{"compound": "SiO2 on Si(001) (model 3)", "system": "Si dangling bond (backed by three Si, a model of the Pb1 centre) with added F near the interface, 1.1 Å into the Si from interface 1", "method": "DFT (r2SCAN)", "remark": "one site in one model; shallow levels aren't counted; a lower structure may be missing", "stable charge q for E_V ≤ E_F ≤ E_C of Si [e]": 0.00}
{"compound": "tetragonal (P42/nmc) HfO2 with Ce on 12.5% of the cation sites, the dopants occupying adjacent cation planes in turn, normal to the b axis of the polar phase", "system": "σ = 0, Hf28Ce4O64 supercell", "method": "DFT (r2SCAN)", "remark": "the same calculation in r2SCAN+rVV10 missed its lab check; the tetragonal cell has distorted in this method", "relative energy (polar Pca2_1 phase = 0) [meV per formula unit]": 51.7}